When Ge3Sb2S6 [R3m] is calculated with r²SCAN+rVV10 (remark: without LO-TO splitting), the highest Γ-point phonon frequency is 319 cm-1.